First-principles data

- As4Cd2MgZn (space group P2_1): r²SCAN shear modulus 30 GPa, Young's modulus 76 GPa